Relaxed structures from a DFT study of S on Zn's site at the S core of the 30° Shockley partial in ZnS (F-43m)

They can include metastable forms and reference structures, such as a clean host or a free molecule. Learned potentials proposed many of the starting structures, and made any amorphous part.

The defect in the dipole's cell (S289Zn287, charge +1, net moment 1 μB), relaxed in r2SCAN:
576
Lattice="20.4859 -18.6917 0.9476 19.2474 18.6917 -1.1336 0 0 15.2456" pbc="T T T"
Zn 12.669 9.69 -0.464
Zn 25.895 9.753 -0.527
S 12.694 12.047 -0.462
S 25.886 12.065 -0.488
S 21.549 5.835 -0.364
Zn 17.11 6.588 -0.363
Zn 23.729 6.636 -0.424
S 17.1 8.926 -0.399
S 23.708 8.955 -0.443
Zn 19.3 9.713 -0.394
S 19.315 12.048 -0.377
Zn 14.913 12.805 -0.39
Zn 21.516 12.848 -0.405
Zn 21.611 3.51 -0.278
S 21.554 15.178 -0.341
Zn 17.185 15.94 -0.303
S 17.449 -0.4 -0.06
S 24.024 -0.397 -0.071
Zn 19.618 0.392 -0.085
Zn 26.154 0.444 -0.103
Zn 13.156 0.414 -0.02
S 22.008 -3.498 0.096
Zn 17.577 -2.728 0.101
Zn 24.201 -2.735 0.116
S 11.015 -0.599 0.122
S 15.4 -3.521 0.182
S 28.752 -3.436 0.218
Zn 15.452 -5.847 0.256
Zn 28.738 -5.823 0.305
S 13.273 -6.661 0.381
Zn 11.023 -2.955 0.385
Zn 30.993 -2.774 0.538
Zn 8.841 -5.883 0.558
S 8.822 -3.571 0.637
S 35.447 -3.54 0.625
Zn 4.51 -2.7 0.737
S 4.593 -0.366 0.847
S 31.183 -0.397 0.808
S 37.782 -0.41 0.756
Zn 35.614 0.384 0.802
Zn 2.423 0.418 0.909
Zn 8.91 0.374 0.976
S 35.751 2.713 0.983
Zn 4.831 3.531 1.075
Zn 31.472 3.602 1.113
S 9.314 2.677 1.175
S 31.448 5.897 1.183
Zn 7.109 6.626 1.24
Zn 29.257 0.63 1.317
S 29.256 2.875 1.348
S 11.553 5.762 1.401
Zn 27.018 6.686 1.356
S 13.774 8.908 1.449
S 27.01 8.989 1.368
Zn 24.801 12.861 1.431
Zn 11.572 3.385 1.451
S 18.239 5.825 1.549
S 24.85 5.859 1.479
Zn 13.759 6.552 1.49
Zn 20.43 6.611 1.54
S 20.41 8.94 1.51
Zn 15.982 9.686 1.503
Zn 22.602 9.737 1.469
S 16.008 12.032 1.516
S 22.606 12.061 1.494
Zn 18.218 12.819 1.533
S 16.116 2.711 1.604
S 22.731 2.721 1.637
Zn 18.304 3.493 1.633
Zn 24.883 3.545 1.557
S 18.266 15.158 1.596
Zn 20.478 15.965 1.576
S 20.728 -0.396 1.838
S 27.326 -0.38 1.829
Zn 16.339 0.388 1.834
Zn 22.893 0.399 1.817
S 14.179 -0.413 1.901
S 23.087 -15.939 2.018
S 18.687 -3.503 2.017
S 25.358 -3.48 2.039
Zn 20.874 -2.728 1.99
Zn 18.713 -15.173 2.056
S 18.766 -12.842 2.128
S 25.372 -12.817 2.109
Zn 20.975 -12.052 2.096
S 20.989 -9.714 2.12
Zn 23.195 -8.94 2.121
S 23.187 -6.596 2.091
Zn 18.75 -5.834 2.097
Zn 25.391 -5.835 2.125
Zn 14.284 -2.741 2.082
Zn 27.567 -2.748 2.087
Zn 14.413 -12.04 2.217
S 27.618 -9.709 2.188
Zn 16.589 -8.94 2.173
S 16.558 -6.615 2.163
S 29.85 -6.598 2.229
S 14.393 -9.729 2.264
Zn 29.835 -8.968 2.277
Zn 12.163 -5.897 2.297
S 12.139 -3.594 2.286
Zn 9.969 -8.948 2.394
S 9.956 -6.642 2.445
Zn 32.076 -5.878 2.386
S 32.115 -3.515 2.447
Zn 34.357 -2.77 2.534
S 5.572 -3.511 2.63
Zn 7.774 -2.722 2.578
S 34.489 -0.421 2.696
Zn 32.359 0.428 2.736
Zn 38.889 0.394 2.672
S 1.331 -0.388 2.814
S 7.794 -0.409 2.8
Zn 5.661 0.424 2.777
Zn 34.701 3.523 2.899
S 32.485 2.738 3.002
S 5.926 2.753 2.983
Zn 8.185 3.468 3.07
S 8.214 5.826 3.144
Zn 30.351 6.675 3.104
S 28.142 5.926 3.249
S 10.453 8.927 3.246
Zn 28.118 3.64 3.266
Zn 10.44 6.559 3.289
Zn 12.666 9.683 3.348
Zn 25.898 9.759 3.285
S 12.692 12.041 3.349
S 25.893 12.071 3.323
S 12.763 2.679 3.398
S 14.906 5.81 3.408
S 21.55 5.835 3.449
Zn 17.106 6.586 3.447
Zn 23.729 6.638 3.388
S 17.098 8.925 3.412
S 23.71 8.957 3.369
Zn 19.298 9.712 3.417
S 19.314 12.046 3.435
Zn 14.911 12.801 3.421
Zn 21.515 12.845 3.409
S 26.006 2.749 3.467
Zn 14.957 3.469 3.489
Zn 21.609 3.509 3.535
S 21.555 15.176 3.472
Zn 17.183 15.938 3.509
S 19.434 2.716 3.554
S 10.945 -0.537 3.727
S 24.023 -0.397 3.737
Zn 19.605 0.391 3.729
Zn 26.153 0.444 3.706
S 17.434 -0.397 3.759
Zn 13 0.363 3.793
Zn 22 -15.164 3.929
S 22.007 -3.498 3.906
Zn 17.564 -2.725 3.915
Zn 24.2 -2.735 3.926
S 19.785 -15.962 3.956
S 22.062 -12.826 4
Zn 17.686 -12.053 4.041
Zn 24.276 -12.049 4.014
S 24.302 -9.702 4.032
Zn 19.886 -8.942 4.027
S 19.865 -6.608 4.002
S 26.524 -6.578 4.043
Zn 22.062 -5.837 3.99
S 15.385 -3.511 4
S 28.752 -3.437 4.03
S 15.481 -12.848 4.11
S 17.685 -9.725 4.072
Zn 26.513 -8.937 4.084
Zn 15.445 -5.835 4.07
Zn 28.738 -5.823 4.118
Zn 13.287 -8.951 4.179
S 13.263 -6.639 4.202
Zn 11.017 -2.738 4.211
S 11.082 -9.713 4.286
Zn 8.849 -5.86 4.367
S 8.842 -3.557 4.443
S 35.445 -3.543 4.437
Zn 30.993 -2.775 4.35
Zn 4.513 -2.708 4.558
S 31.183 -0.397 4.619
S 37.78 -0.411 4.569
Zn 35.613 0.383 4.613
S 4.593 -0.376 4.685
Zn 2.427 0.414 4.736
Zn 9.103 0.371 4.694
S 35.75 2.712 4.794
Zn 4.831 3.523 4.896
Zn 31.472 3.602 4.925
S 9.314 2.705 4.989
S 31.448 5.897 4.995
Zn 7.112 6.613 5.043
Zn 29.257 0.63 5.128
S 29.255 2.874 5.159
Zn 11.561 3.405 5.249
S 11.556 5.777 5.215
Zn 27.019 6.687 5.166
S 27.012 8.99 5.179
Zn 24.809 12.869 5.242
S 24.851 5.859 5.29
Zn 13.763 6.554 5.303
S 13.775 8.909 5.262
S 20.409 8.94 5.321
Zn 15.982 9.686 5.314
Zn 22.603 9.739 5.28
S 16.008 12.031 5.327
S 22.611 12.064 5.305
Zn 18.217 12.819 5.344
S 16.11 2.709 5.418
S 22.732 2.721 5.448
Zn 18.298 3.49 5.447
Zn 24.883 3.545 5.368
S 18.235 5.823 5.36
Zn 20.426 6.61 5.351
S 18.265 15.157 5.407
Zn 20.477 15.963 5.388
S 20.733 -0.398 5.642
S 27.325 -0.379 5.64
Zn 22.896 0.399 5.626
S 14.136 -0.409 5.711
Zn 16.299 0.384 5.651
S 23.086 -15.942 5.83
S 18.687 -3.506 5.823
S 25.357 -3.479 5.85
Zn 20.872 -2.729 5.8
Zn 18.712 -15.173 5.869
S 18.765 -12.842 5.939
S 25.373 -12.824 5.918
Zn 20.973 -12.052 5.909
S 20.988 -9.714 5.931
Zn 23.193 -8.94 5.934
S 23.186 -6.595 5.902
Zn 18.749 -5.836 5.906
Zn 25.389 -5.833 5.937
Zn 14.257 -2.728 5.903
Zn 27.566 -2.747 5.898
Zn 14.413 -12.041 6.026
S 27.619 -9.72 5.992
Zn 16.59 -8.94 5.982
S 16.558 -6.617 5.969
S 29.85 -6.604 6.039
S 14.393 -9.73 6.069
Zn 29.836 -8.976 6.088
Zn 12.143 -5.848 6.109
S 12.1 -3.541 6.105
Zn 9.97 -8.944 6.204
Zn 32.076 -5.882 6.198
S 9.954 -6.639 6.254
S 32.114 -3.518 6.258
Zn 34.357 -2.771 6.345
S 5.589 -3.504 6.445
Zn 7.8 -2.71 6.373
S 7.911 -0.392 6.523
S 34.489 -0.422 6.508
Zn 32.359 0.428 6.547
Zn 38.887 0.394 6.485
S 1.326 -0.391 6.629
Zn 5.748 0.405 6.585
Zn 34.702 3.523 6.71
S 5.935 2.746 6.793
S 32.486 2.737 6.813
Zn 8.184 3.481 6.887
Zn 30.349 6.675 6.916
S 8.213 5.839 6.953
Zn 28.118 3.639 7.077
S 28.142 5.925 7.061
Zn 10.44 6.558 7.109
S 10.454 8.928 7.06
Zn 25.896 9.755 7.094
S 25.891 12.064 7.135
S 12.741 2.674 7.198
S 14.901 5.802 7.221
Zn 23.728 6.636 7.199
S 17.096 8.922 7.223
S 23.708 8.954 7.18
Zn 12.667 9.683 7.161
Zn 19.297 9.711 7.227
S 12.692 12.041 7.16
S 19.314 12.045 7.245
Zn 14.912 12.801 7.233
Zn 21.516 12.846 7.218
S 26.006 2.748 7.278
Zn 14.941 3.457 7.3
Zn 21.61 3.509 7.345
S 21.549 5.834 7.259
Zn 17.101 6.582 7.258
S 21.557 15.176 7.281
Zn 17.184 15.938 7.32
S 19.436 2.716 7.365
S 24.023 -0.397 7.548
Zn 19.615 0.39 7.532
Zn 26.153 0.444 7.517
S 17.449 -0.401 7.552
Zn 12.949 0.355 7.565
Zn 22.001 -15.165 7.742
S 22.007 -3.498 7.716
Zn 17.562 -2.728 7.721
Zn 24.2 -2.735 7.737
S 19.785 -15.962 7.767
S 22.063 -12.827 7.81
Zn 24.279 -12.052 7.826
S 24.302 -9.704 7.841
Zn 19.886 -8.943 7.839
S 19.864 -6.608 7.813
Zn 22.061 -5.837 7.801
S 15.387 -3.521 7.802
S 28.751 -3.437 7.84
S 15.481 -12.849 7.92
Zn 17.686 -12.054 7.853
S 17.685 -9.726 7.882
Zn 26.514 -8.939 7.889
S 26.524 -6.579 7.851
Zn 15.444 -5.842 7.876
Zn 28.737 -5.824 7.927
Zn 13.286 -8.955 7.981
S 13.261 -6.645 7.994
Zn 11.008 -2.761 8.04
S 11.08 -9.713 8.098
Zn 8.847 -5.866 8.175
S 8.838 -3.571 8.248
S 35.446 -3.543 8.248
Zn 30.993 -2.775 8.161
S 11.047 -0.538 8.347
Zn 4.516 -2.7 8.365
S 31.182 -0.397 8.43
S 37.78 -0.412 8.382
Zn 35.613 0.383 8.425
S 4.619 -0.373 8.477
Zn 2.454 0.411 8.534
Zn 8.969 0.353 8.536
S 35.751 2.712 8.605
Zn 4.84 3.515 8.71
Zn 31.471 3.601 8.736
S 9.283 2.703 8.794
S 31.448 5.895 8.806
Zn 29.256 0.629 8.938
Zn 7.11 6.624 8.853
S 29.255 2.873 8.97
S 11.552 5.759 9.03
Zn 27.018 6.684 8.978
S 27.008 8.986 8.991
Zn 24.8 12.859 9.049
Zn 11.527 3.371 9.055
S 24.849 5.857 9.102
Zn 13.754 6.548 9.114
S 13.774 8.906 9.073
S 20.408 8.938 9.132
Zn 15.981 9.684 9.125
Zn 22.6 9.734 9.091
S 16.009 12.03 9.138
S 22.604 12.057 9.116
S 16.113 2.706 9.228
Zn 24.883 3.544 9.179
S 18.237 5.824 9.17
Zn 20.428 6.609 9.162
Zn 18.218 12.819 9.155
S 18.268 15.158 9.219
Zn 20.482 15.965 9.196
S 22.732 2.72 9.26
Zn 18.299 3.492 9.255
Zn 22.897 0.398 9.437
S 14.225 -0.429 9.492
S 20.733 -0.397 9.454
S 27.324 -0.38 9.451
Zn 16.362 0.383 9.456
S 23.091 -15.943 9.639
S 18.689 -3.506 9.632
Zn 20.874 -2.728 9.61
Zn 18.714 -15.174 9.68
S 25.375 -12.826 9.726
Zn 20.975 -12.053 9.721
S 20.989 -9.715 9.743
Zn 23.196 -8.941 9.745
S 23.187 -6.596 9.713
Zn 18.75 -5.836 9.716
Zn 25.391 -5.836 9.748
S 25.357 -3.481 9.661
Zn 14.282 -2.741 9.715
Zn 27.566 -2.749 9.709
S 18.766 -12.842 9.751
Zn 14.413 -12.044 9.835
S 27.617 -9.709 9.801
Zn 16.589 -8.943 9.792
S 16.559 -6.62 9.777
S 29.85 -6.598 9.849
S 14.393 -9.733 9.875
Zn 29.835 -8.969 9.898
Zn 12.16 -5.913 9.921
S 12.14 -3.615 9.92
Zn 9.966 -8.948 10.018
Zn 32.076 -5.879 10.008
S 9.95 -6.643 10.071
S 32.115 -3.516 10.069
Zn 7.756 -2.659 10.129
Zn 34.357 -2.77 10.156
S 5.571 -3.522 10.254
S 34.488 -0.421 10.319
Zn 38.897 0.394 10.292
S 1.338 -0.389 10.431
S 7.895 -0.423 10.389
Zn 5.797 0.386 10.392
Zn 32.358 0.428 10.358
Zn 34.702 3.522 10.521
S 5.932 2.742 10.604
S 32.485 2.737 10.625
Zn 8.184 3.47 10.709
Zn 30.349 6.67 10.727
S 8.207 5.854 10.756
Zn 28.118 3.638 10.889
S 28.141 5.924 10.872
Zn 10.431 6.567 10.912
S 10.455 8.938 10.868
Zn 25.895 9.753 10.906
S 25.886 12.063 10.946
S 12.742 2.665 11.023
S 14.906 5.805 11.03
Zn 23.729 6.636 11.01
S 17.099 8.923 11.034
S 23.708 8.954 10.992
Zn 12.668 9.689 10.969
Zn 19.299 9.712 11.038
S 12.694 12.046 10.97
Zn 14.913 12.804 11.043
Zn 21.516 12.847 11.028
S 26.006 2.748 11.09
Zn 14.943 3.463 11.106
S 21.549 5.835 11.07
Zn 17.106 6.583 11.068
S 19.315 12.047 11.057
S 21.558 15.177 11.094
Zn 17.185 15.94 11.129
S 19.437 2.717 11.175
Zn 21.611 3.51 11.156
Zn 13.137 0.384 11.345
Zn 26.153 0.443 11.329
S 17.465 -0.402 11.379
S 24.024 -0.398 11.36
Zn 19.629 0.393 11.352
S 22.007 -3.498 11.527
Zn 17.579 -2.729 11.535
Zn 24.2 -2.736 11.548
S 19.788 -15.962 11.578
Zn 22.006 -15.167 11.55
S 22.067 -12.827 11.622
Zn 24.285 -12.053 11.634
Zn 19.886 -8.943 11.65
S 19.864 -6.608 11.624
Zn 22.062 -5.837 11.612
S 15.405 -3.528 11.617
S 15.481 -12.849 11.731
Zn 17.686 -12.055 11.663
S 17.685 -9.726 11.693
S 24.304 -9.704 11.653
Zn 26.518 -8.941 11.704
S 26.524 -6.58 11.665
Zn 15.454 -5.851 11.69
Zn 28.738 -5.823 11.739
S 28.751 -3.436 11.652
S 11.001 -0.581 11.691
Zn 13.293 -8.979 11.796
S 13.277 -6.672 11.813
Zn 11.002 -2.944 11.822
S 11.08 -9.718 11.909
Zn 8.836 -5.863 11.988
Zn 30.993 -2.774 11.972
S 8.8 -3.556 12.051
S 35.447 -3.541 12.059
Zn 4.518 -2.7 12.169
S 31.182 -0.397 12.242
S 37.781 -0.41 12.188
Zn 35.614 0.384 12.235
S 4.614 -0.37 12.286
Zn 2.447 0.414 12.344
S 35.751 2.714 12.417
Zn 4.842 3.522 12.503
Zn 31.471 3.6 12.547
S 9.307 2.807 12.596
S 31.448 5.894 12.618
Zn 7.122 6.615 12.664
Zn 29.256 0.628 12.751
S 29.255 2.873 12.782
Zn 11.5 3.454 12.848
S 11.579 5.82 12.836
Zn 27.019 6.684 12.789
S 27.009 8.987 12.802
S 24.85 5.858 12.913
Zn 13.779 6.577 12.923
S 13.784 8.928 12.883
S 20.409 8.94 12.944
Zn 15.991 9.695 12.936
Zn 22.601 9.737 12.902
S 16.012 12.039 12.95
S 22.606 12.063 12.928
Zn 24.802 12.863 12.861
S 16.111 2.708 13.038
Zn 24.884 3.544 12.991
S 18.237 5.824 12.982
Zn 20.428 6.611 12.974
Zn 18.221 12.823 12.966
S 18.267 15.16 13.03
Zn 20.478 15.966 13.007
S 22.733 2.721 13.071
Zn 18.301 3.492 13.066
S 14.185 -0.421 13.315
S 20.739 -0.397 13.272
S 27.324 -0.38 13.263
Zn 16.349 0.388 13.263
Zn 22.901 0.399 13.252
S 18.695 -3.507 13.449
Zn 20.879 -2.729 13.424
S 10.4 0.222 13.443
S 23.092 -15.941 13.453
Zn 18.714 -15.173 13.49
S 25.379 -12.821 13.54
Zn 20.976 -12.052 13.53
S 23.186 -6.595 13.524
Zn 18.754 -5.837 13.53
S 25.357 -3.48 13.473
Zn 14.303 -2.746 13.516
Zn 27.566 -2.748 13.521
S 18.766 -12.841 13.562
Zn 14.415 -12.049 13.65
S 20.989 -9.714 13.554
S 27.62 -9.714 13.618
Zn 16.592 -8.946 13.606
Zn 23.196 -8.941 13.555
S 16.563 -6.622 13.594
Zn 25.391 -5.836 13.559
S 14.396 -9.739 13.694
Zn 29.836 -8.97 13.709
S 29.851 -6.598 13.662
Zn 12.165 -5.93 13.725
S 12.15 -3.616 13.71
Zn 9.967 -8.95 13.827
Zn 32.077 -5.878 13.819
S 9.951 -6.641 13.877
S 32.115 -3.515 13.881
Zn 34.358 -2.769 13.967
Zn 7.78 -2.712 13.991
S 5.578 -3.508 14.067
S 34.49 -0.421 14.13
Zn 38.889 0.396 14.102
S 1.329 -0.387 14.24
Zn 32.36 0.428 14.17
Zn 5.7 0.452 14.184
S 7.822 -0.417 14.294
Zn 34.702 3.523 14.333
S 32.486 2.737 14.437
S 5.94 2.77 14.421
Zn 8.212 3.5 14.465
Zn 30.349 6.673 14.538
S 8.212 5.859 14.596
Zn 28.118 3.639 14.701
S 28.141 5.925 14.684
Zn 10.44 6.571 14.722
S 10.456 8.94 14.683
S 12.755 2.681 14.822
S 14.909 5.813 14.843
S 26.006 2.748 14.902
Zn 14.955 3.474 14.922
S 19.436 2.717 14.986
S 19.786 -15.961 15.389
Zn 22.003 -15.164 15.359
S 22.065 -12.825 15.432
Zn 24.282 -12.05 15.443
S 19.865 -6.608 15.439
Zn 22.063 -5.837 15.425
S 15.482 -12.848 15.547
Zn 17.687 -12.054 15.476
S 17.686 -9.726 15.508
S 24.304 -9.702 15.464
Zn 19.887 -8.943 15.462
Zn 26.517 -8.94 15.515
S 26.525 -6.58 15.476
Zn 13.292 -8.971 15.609
S 11.081 -9.715 15.719
